First-principles data

Formula & Space group & System & Method & Remark & net magnetic moment μ [μB per atom] \\
\hline
AlNiPtMn & F-43m & P = 4 GPa & WC & - & 1.03 \\
CuTiSc & P-62m & - & r2SCAN & - & 0.37 \\
Co5Pd3 & Pmm2 & - & r2SCAN & - & 1.33 \\
CoCsS2 & Immm & -2.25% biaxial strain in (100), no Poisson relaxation & r2SCAN & - & 0.92 \\
Y3Ni2MnAl3 & P-62m & spins up-up-down & PBEsol & - & 0.10 \\
Fe4P5O13 & P-1 & - & PBEsol & not the ground state; doubtful: the cells may be in different spin or electronic states, so their differences needn't come from the stated change & 0.77 \\
WMnFeZn & F-43m & - & AM05 & - & 0.21 \\
Co2BaSi & P63/mmc & -2.4% (0001) biaxial strain & HSE12 & - & 0.93 \\
Fe2MnSiGe & Pm & - & r²SCAN+rVV10 & - & 1.47 \\
UCu2P2O10 & C2/m & - & PBEsol+U & - & 0.00 \\
Ir2FeHf3 & P4/mmm & +2.4% biaxial strain in (001), no Poisson relaxation & SOGGA & doubtful & 0.10 \\
USiS & P4/nmm & - & PBEsol & - & 0.55 \\